* Al2Cu2La (space group #139): r2SCAN formation energy -0.37 eV per atom